Computed values

DD-r2SCAN + one-dimensional multiphonon theory with HSE06 coupling predicts that a C_Al center in alpha-aluminum(III) oxide (total magnetic moment 0 μB for q = +1 and 1 μB for q = 0) (remark: other routes probably dominate; such values missed their lab check badly, and real capture can be far faster) has a direct multiphonon electron capture cross-section at 300 K, charge state +1 of 2.7e-21 cm².

DD-r2SCAN + one-dimensional multiphonon theory with HSE06 coupling predicts that an Ir_Ti center in rutile titanium(IV) oxide (total magnetic moment 1 μB for q = 0 and 0 μB for q = -1) (remark: depends on the cell's size; the host also self-traps holes; other routes probably dominate; such values missed their lab check badly, and real capture can be far faster) has a σ_p (direct multiphonon, 300 K, q = -1) of 1.1e-20 cm².

DD-r2SCAN + one-dimensional multiphonon theory with HSE06 coupling gives Se on O's site in monoclinic ZrO2 in P21/c (on the O site with 3 Zr neighbours at a mean 2.09 Å, net spin 1 μB at charge +3 and 0 μB at charge +2) (remark: it has rearranged away from the named sites; one charge is never the lowest (negative U); the host also self-traps holes; the repulsion is overstated; depends on where the coupling is taken; such values missed their lab check badly, and real capture can be far faster) a σ_p (direct multiphonon, 300 K, q = +2) of 2.8e-21 cm².

HSE06 + one-dimensional multiphonon theory gives a Mg_Si-B_C pair in 4H-carborundum (on h-site C and h-site Si, spin moment 0 μB for charge +3 and 1 μB for charge +2, metastable state at charge +2) (remark: it has rearranged away from the named sites; the same atoms are lower as another defect; one charge is never the lowest (negative U); from an extrapolated curve; other routes probably dominate; such values missed their lab check badly, and real capture can be far faster) a direct multiphonon electron capture cross-section at 300 K, charge state +3 of 2.8e-20 cm², a direct multiphonon electron capture cross-section at 150 K, charge state +3 of 1.6e-20 cm², a direct multiphonon electron capture cross-section at 450 K, charge state +3 of 9e-20 cm², a nonradiative electron capture coefficient at 300 K, direct multiphonon emission, for a center initially in charge state +3 of 5.4e-13 cm³/s and a local Arrhenius activation energy of the electron-capture cross-section σ_n at about 300 K, trap charge +3 before capture of 0.05 eV.

r2SCAN + one-dimensional multiphonon theory with HSE06 coupling predicts that an Au_C center in cubic diamond (carbon) (total magnetic moment 2 μB for q = -1 and 1 μB for q = -2) (remark: the carrier changes its orbital on the way; from an extrapolated curve; other routes probably dominate; such values missed their lab check badly, and real capture can be far faster) has a direct multiphonon electron capture cross-section at 300 K, charge state -1 of 1.4e-19 cm².

HISS + one-dimensional multiphonon theory with HSE06 coupling predicts that an Y_In center in bixbyite diindium trioxide in Ia-3 (In site in a shell of 6 O, mean radius 2.19 Å, charge states +1 and 0 with net moments of 1 μB and 0 μB respectively) (remark: other routes probably dominate; such values missed their lab check badly, and real capture can be far faster) has a direct multiphonon electron capture cross-section at 300 K, charge state +1 of 1.8e-23 cm².

HSE06 + one-dimensional multiphonon theory gives a V_O-V_O pair in alpha-quartz silicon(IV) oxide (spin magnetic moments of 0 and 1 μB in charge states 0 and -1, respectively, metastable in charge state 0) (remark: such values missed their lab check badly, and real capture can be far faster) a direct multiphonon electron capture cross-section at 300 K, charge state 0 of 9.6e-15 cm², a direct multiphonon electron capture cross-section at 150 K, charge state 0 of 1.3e-14 cm², a direct multiphonon electron capture cross-section at 450 K, charge state 0 of 7.8e-15 cm², a nonradiative electron capture coefficient at 300 K, direct multiphonon emission, for a center initially in charge state 0 of 1.6e-07 cm³/s and a local Arrhenius activation energy of the electron-capture cross-section σ_n at about 300 K, trap charge 0 before capture of -0.01 eV.

HISS + one-dimensional multiphonon theory with HSE06 coupling predicts that O on N's site next to a vacancy of Ga in wurtzite GaN in P63mc (net spin 1 μB at charge -1 and 0 μB at charge -2) (remark: other routes probably dominate; such values missed their lab check badly, and real capture can be far faster) has a direct multiphonon electron capture cross-section at 300 K, charge state -1 of 5.8e-23 cm².

HISS + one-dimensional multiphonon theory with HSE06 coupling predicts that a S_Ge-Bi_Ge pair in Ge (germanium) (total magnetic moment 0 μB for q = +1 and 1 μB for q = 0) (remark: it has rearranged away from the named sites; one charge is never the lowest (negative U); from an extrapolated curve; near or past the s-wave limit, so it only shows fast capture; such values missed their lab check badly, and real capture can be far faster) has a direct multiphonon electron capture cross-section at 300 K, charge state +1 of 5e-13 cm².

r2SCAN + one-dimensional multiphonon theory with HSE06 coupling predicts that a N_i-Ti_Hf pair in monoclinic hafnium(IV) oxide (spin magnetic moments of 0 and 1 μB in charge states +1 and 0, respectively, metastable in charge state +1) (remark: one charge is never the lowest (negative U); the host also self-traps holes; depends on where the coupling is taken; such values missed their lab check badly, and real capture can be far faster) has a σ_p (direct multiphonon, 300 K, q = 0) of 1e-14 cm².

r2SCAN + one-dimensional multiphonon theory with HSE06 coupling predicts that Ta on Al's site in wurtzite AlN in P63mc (net spin 0 μB at charge +2 and 1 μB at charge +1) (remark: from an extrapolated curve; other routes probably dominate; such values missed their lab check badly, and real capture can be far faster) has a direct multiphonon electron capture cross-section at 300 K, charge state +2 of 1e-19 cm².

HISS + one-dimensional multiphonon theory with HSE06 coupling predicts that a Si_i-Sb_Si pair in Si (elemental silicon) (total magnetic moment 1 μB for q = +2 and 0 μB for q = +1) (remark: it has rearranged away from the named sites; the pair isn't bound at some charges; from an extrapolated curve; other routes probably dominate; such values missed their lab check badly, and real capture can be far faster) has a σ_p (direct multiphonon, 300 K, q = +1) of 2.8e-19 cm².

DD-r2SCAN + one-dimensional multiphonon theory with HSE06 coupling predicts that a W_Ti center in tetragonal strontium titanium trioxide (total magnetic moment 0 μB for q = +2 and 1 μB for q = +1) (remark: depends on the cell's size; may include a distortion of the host itself; from an extrapolated curve; other routes probably dominate; near or past the s-wave limit, so it only shows fast capture; such values missed their lab check badly, and real capture can be far faster) has a direct multiphonon electron capture cross-section at 300 K, charge state +2 of 7.3e-14 cm².

r2SCAN + one-dimensional multiphonon theory with HSE06 coupling gives interstitial C in zinc-blende GaAs in F-43m (net spin 1 μB at charge +1 and 2 μB at charge 0, in a metastable form at charge +1) (remark: the spin is unsure; such values missed their lab check badly, and real capture can be far faster) a σ_p (direct multiphonon, 300 K, q = 0) of 4.4e-15 cm².

DD-r2SCAN + one-dimensional multiphonon theory with HSE06 coupling predicts that an Os_Zn center in ZnO (zinc monoxide) (spin magnetic moments of 2 and 3 μB in charge states +2 and +1, respectively, metastable in charge state +2) (remark: a lower electronic state was found; the spin is unsure; from an extrapolated curve; such values missed their lab check badly, and real capture can be far faster) has a σ_p (direct multiphonon, 300 K, q = +1) of 2.9e-24 cm².

r2SCAN + one-dimensional multiphonon theory with HSE06 coupling gives an Au_Ga center in monoclinic gallium sesquioxide (Ga site in a shell of 6 O, mean radius 2.00 Å, charge states +2 and +1 with net moments of 0 μB and 1 μB respectively) (remark: from an extrapolated curve; other routes probably dominate; depends on where the coupling is taken; such values missed their lab check badly, and real capture can be far faster) a direct multiphonon electron capture cross-section at 300 K, charge state +2 of 1.3e-17 cm².

DD-r2SCAN + one-dimensional multiphonon theory with HSE06 coupling gives a C_La center in A-type lanthanum sesquioxide (total magnetic moment 1 μB for q = +2 and 0 μB for q = +1) (remark: the same atoms are lower as another defect; the host also self-traps holes; from an extrapolated curve; such values missed their lab check badly, and real capture can be far faster) a σ_p (direct multiphonon, 300 K, q = +1) of 1.8e-16 cm².

r2SCAN + one-dimensional multiphonon theory with HSE06 coupling predicts that an Ir_Ga center in GaP (gallium monophosphide) (total magnetic moment 0 μB for q = +2 and 1 μB for q = +1) (remark: such values missed their lab check badly, and real capture can be far faster) has a σ_p (direct multiphonon, 300 K, q = +1) of 4.6e-16 cm².

HSE06 + one-dimensional multiphonon theory predicts that a N_O-Mg_Zn pair in InGaZnO4 (indium gallium zinc oxide) in P2/m (cation-ordered structure, O site coordinated by 2 Ga + 2 Zn, average distance 1.99 Å, total magnetic moment 2 μB for q = +3 and 1 μB for q = +2, metastable configuration for q = +3) (remark: one charge is never the lowest (negative U); the pair isn't bound at some charges; from an extrapolated curve; other routes probably dominate; depends on where the coupling is taken; such values missed their lab check badly, and real capture can be far faster) has a direct multiphonon electron capture cross-section at 300 K, charge state +3 of 5.7e-15 cm², a direct multiphonon electron capture cross-section at 150 K, charge state +3 of 5.2e-15 cm², a direct multiphonon electron capture cross-section at 450 K, charge state +3 of 6.2e-15 cm², a nonradiative electron capture coefficient at 300 K, direct multiphonon emission, for a center initially in charge state +3 of 1.3e-07 cm³/s and a local Arrhenius activation energy of the electron-capture cross-section σ_n at about 300 K, trap charge +3 before capture of 0.01 eV.